Task: estimate the r2SCAN meta-GGA result for Ta<sub>3</sub>Nb<sub>2</sub>Fe<sub>2</sub> intermetallic in I4/mmm, tetragonal.
Answer: principal component of the electric field gradient at the niobium site 3.37 ×10²¹ V/m², asymmetry parameter η of the Nb EFG tensor 0.00, Nb quadrupolar coupling magnitude 26.1 MHz, highest nuclear quadrupole resonance frequency of niobium 4.35 MHz, principal component of the electric field gradient at the iron site -2.49 ×10²¹ V/m² and asymmetry parameter η of the Fe EFG tensor 0.00

Task: estimate the r2SCAN meta-GGA result for Er<sub>2</sub>Mg intermetallic in I4/mmm, tetragonal.
Answer: principal component of the electric field gradient at the magnesium site -0.31 ×10²¹ V/m², asymmetry parameter η of the Mg EFG tensor 0.00, Mg quadrupolar coupling magnitude 1.47 MHz and highest nuclear quadrupole resonance frequency of magnesium 0.442 MHz